According to PBEsol, CoNi₄Cu (P4/mmm, #123) has a formation energy from the elements of 0.01 eV per atom. According to r²SCAN, ordered In₀.₂Ga₀.₈As (Cm, #8) has a formation energy from the elements of -0.43 eV per atom. According to r²SCAN, lanthanum pyrosilicate (C2/m, #12) has a formation energy from the elements of -3.43 eV per atom. At the LDA level, Nb₅Ir₄Pd (P4/mmm, #123) (remark: doubtful: it includes the strain energy of another functional's geometry) shows a formation energy from the elements of -0.50 eV per atom. In experiments on SrSiO3 (C2/c), the formation enthalpy is -1633.9 kJ/mol (298 K). According to MS1, δ′-strontium metasilicate (remark: doubtful: it includes the strain energy of another functional's geometry) has a formation energy from the elements of -3.10 eV per atom. At the PBEsol level, NiAgCu₂ (I4/mmm, #139) shows a formation energy from the elements of 0.13 eV per atom. According to rev-vdW-DF2, Ta₃VSe₁₀ (Pm, #6) has a formation energy from the elements of -0.37 eV per atom. At the PBEsol level, Pb₂CN₂BrCl (Cm, #8) shows a formation energy from the elements of -0.48 eV per atom. According to PBEsol, Ca₄Co₃NiO₄ (Fmmm, #69) has a formation energy from the elements of -1.38 eV per atom. At the HSE06 level, Ni₁₀Sn₃ (P6₃/m, #176) shows a formation energy from the elements of -0.08 eV per atom. According to r²SCAN, Co₂Ag (P3̄m1, #164) has a formation energy from the elements of 0.23 eV per atom. At the PBEsol level, MgZn₂S₃ (Cmc2₁, #36) shows a formation energy from the elements of -1.01 eV per atom. According to SCAN, Nb₃Te₄ (P6₃/m, #176) (remark: doubtful: it includes the strain energy of another functional's geometry) has a formation energy from the elements of -0.51 eV per atom. According to r²SCAN+SOC, BaCaLa (P4/nmm, #129) has a formation energy from the elements of 0.05 eV per atom. According to r²SCAN, Hf2NbWC4 (C2/m) has a formation energy from the elements of -0.75 eV per atom. According to BEEF-vdW, Ti₄WCo₃ (P4/mmm, #123) (remark: doubtful: it includes the strain energy of another functional's geometry) has a formation energy from the elements of -0.26 eV per atom. According to r²SCAN, ordered Sb₃Te₀.₅Se₁.₅ (Pm, #6) has a formation energy from the elements of -0.10 eV per atom. At the r²SCAN+SOC level, Ba2Pt6AlP (R-3m) (remark: doubtful: it includes the strain energy of another functional's geometry) shows a formation energy from the elements of -0.87 eV per atom. At the r²SCAN+rVV10 level, a sheet of MoSSe (Pnnm) (1 layer) (remark: doubtful: it includes the strain energy of another functional's geometry) shows a formation energy from the elements of -0.83 eV per atom. At the PBEsol level, Pt₂AgAuGa₄ (Pm, #6) shows a formation energy from the elements of -0.42 eV per atom. At the PBEsol level, fluorite-type PtSn2 (Fm-3m) shows a formation energy from the elements of -0.49 eV per atom. According to r²SCAN+D3(BJ), SnGe₃S₄Se₄ (P222, #16) has a formation energy from the elements of -0.35 eV per atom. At the PET-OMAD-S (machine-learned potential) level, Hg₂Zn₃Se₃Te₂ (Cm, #8) shows a formation energy from the elements of -0.38 eV per atom. At the PBEsol level, TiPd₂Sn (I4/mmm, #139) shows a formation energy from the elements of -0.65 eV per atom.